{"compound": "gaseous SbCl2(NEtMe)⁻", "system": "doublet, anion of: dichloro(ethylmethylamido)antimony", "method": "ωB97X-D3(BJ)", "Sb-Cl distance (center to ligand) [Å]": 2.626, "Sb-N distance [Å]": 2.010, "Cl-Sb-Cl angle [degrees]": 179, "smallest Cl-Sb-N angle [degrees]": 89, "largest Cl-Sb-N angle [degrees]": 90}